In2SrSe4 [I422] by evGW0@r2SCAN -> calculated band gap 3.12 eV